compound	space group	system	functional	r2SCAN+U energy of the highest occupied 4f state [eV]	position of the lowest unoccupied 4f level (r2SCAN+U) [eV]
monoclinic Ca₂O₆RuYb	P2₁/c	U: 5, valence: 3	r2SCAN+U, with Yb³⁺ and U = 5 eV	-3.2	2.7
monoclinic EuLi₂O₄Y	P2₁	U: 5, valence: 3	r2SCAN+U, with Eu³⁺ and U = 5 eV	-3.3	2.6
Eu4Sb2O	I4/mmm	U: 5, valence: 2	r2SCAN+U, with Eu²⁺ and U = 5 eV	-1.3	8.8
EuHfO3	Pnma	U: 5, valence: 2	r2SCAN+U, with Eu²⁺ and U = 5 eV	2.3	13.1
monoclinic NbNdO₄	C2/c	U: 5, valence: 3	r2SCAN+U, with Nd³⁺ and U = 5 eV	-1.9	5.0
EuTaO4	P2/c	U: 5, valence: 3	r2SCAN+U, with Eu³⁺ and U = 5 eV	-3.4	2.3
zircon-type EuO₄P	-	U: 5, valence: 3	r2SCAN+U, with Eu³⁺ and U = 5 eV	-3.6	2.2